Computed values

Crystal	Space group	System	Theory	Remark	Result
Sr2P	R-3m	(11-20) surface, 6.7 Å film	vdW-DF	-	computed band gap 0.0 eV
La3ZnAl3Si2	P-62m	(10-10) surface, 12.5 Å film	r2SCAN+SOC	-	density of states within about 0.2 eV of the Fermi level 0.325 states/eV per atom
Al4Ge2La2Rh	C2/m	neutral lanthanum-on-aluminum antisite defect (La_Al), 36-atom cell, from the pure elements	PBEsol	-	formation energy 1.6 eV
Cd3Mg2Se2Te3	I-4m2	-	HSE06	-	lattice constant a 4.500 Å; lattice constant c 31.66 Å; density 4.799 g/cm³; mean distance to the nearest neighbour 2.734 Å; shortest distance between two atoms 2.682 Å
Al5As2Ga2P5	Cm	neutral arsenic-on-aluminum antisite defect (As_Al) (site 2 of 5), 28-atom cell	HSE06	-	computed widest gap near the Fermi level 0.631 eV; computed gap between filled and empty levels 0.531 eV
Al2Co3Cu	P4/mmm	-	HSE12s	doubtful: the cell isn't fully relaxed	volume 13 Å³ per atom
Cu2Mg2Sn2Sr	R-3m	(10-11) face, 11.5 Å film	r2SCAN+rVV10	doubtful: it includes the strain energy of another functional's geometry	surface energy 1.3 J/m²
HfO8Ti2V	Immm	(0 1 0) face, 9.8 Å film	r²SCAN	-	surface energy 0.7 J/m²